First-principles data

- Cu5FeO4 (I-4m2, No. 119): HSE06 ΔH_f -0.7 eV atom⁻¹
- Y2Ti2Si3 (C2/c, No. 15): r²SCAN net spin moment 0.2 Bohr magnetons per atom
- Co3Pd3GeSi2(11-20) surface (P-62m, No. 189): r²SCAN specific surface energy 1.7 J/m2
- CuGaO (C2/m, No. 12): r²SCAN mass density 7.22 g/cm^3, signed distance to the hull of all other phases (positive above) 79 meV atom⁻¹, E_coh per atom 4.32 eV atom⁻¹, N(E_F) 0.12 per eV per atom